Calculated properties

transition-state theory on HSE06-D3(BJ)//r²SCAN+rVV10 predicts that the reaction Co(CO)3(NO) → Co(CO)2(NO)* + CO at a full inhibitor layer of (dimethylamino)trimethylsilane (bound by SiMe3(NMe2) + H* → SiC3H9* + C2H7N; 2.8 per nm²), less one molecule per cell, on amorphous SiO2 with 4.1 OH per nm² (1.45 nm² cell, gas at 10 Pa) (remark: not checked against measurements; from a constrained structure, not a true saddle; its electronic state is in doubt; one patch of a glass that a learned potential made; the slab has a lower form; with estimated vibrations) has a Arrhenius activation energy of the reaction from the adsorbed state (250 °C) of 1.31 eV, a log10 of the rate constant of the reaction from the adsorbed state in s⁻¹ (250 °C) of 0.9, a log10 of the reverse rate constant in s⁻¹ (250 °C) of 10.5 and a log10 of the reaction probability per collision (250 °C) of -11.6. transition-state theory on r²SCAN+rVV10 gives the reaction Ru(C6H6)(chd·H)* + H2 → RuH(C6H6)* + chd·H2 on amorphous HfO2 at 6.7 OH·nm⁻² bearing the O-Ru(C6H6)(chd·H)* species left when Ru(C6H6)(chd) reacts with O-H* and the H goes onto the chd ring (1.19 nm² cell, gas at 10 Pa) (remark: not checked against measurements; a lower path may exist; one patch of a glass that a learned potential made; other bonds change too) a Arrhenius activation energy of the reaction from the adsorbed state (250 °C) of 0.83 eV, a log10 of the prefactor of the reaction from the adsorbed state in s⁻¹ (250 °C) of 11.1, a log10 of the rate constant of the reaction from the adsorbed state in s⁻¹ (250 °C) of 3.1, a log10 of the reverse rate constant in s⁻¹ (250 °C) of 9.8 and a log10 of the reaction probability per collision (250 °C) of -9.2.